DFT results

At the HSE06 level, Y2O2Se [No. 164] shows a calculated min. direct gap of 3.42 eV.
According to HSE06, AlSmSr2O5 [No. 69] (remark: 4f levels left out) has a calculated min. direct gap of 4.96 eV.
At the PBE level, IrTe6Br3 [No. 167] shows a calculated min. direct gap of 1.28 eV.
According to HSE06, InTlCs2Cl6 [No. 225] has a calculated min. direct gap of 3.96 eV.
According to r2SCAN+U, VTcCl4F2 [C2/m] has a calculated min. direct gap of 0.59 eV.
At the r2SCAN+D4 level, C4H10O3Se3 [No. 1] shows a calculated min. direct gap of 3.11 eV.
At the r2SCAN level, InRbP2O7 [No. 14] shows a calculated min. direct gap of 4.89 eV.
According to r2SCAN0, CaSnF6 [R-3] has a calculated min. direct gap of 9.66 eV, a theoretical density of 3.14 g/cc and a ΔE vs. competing phases of -100 meV atom⁻¹.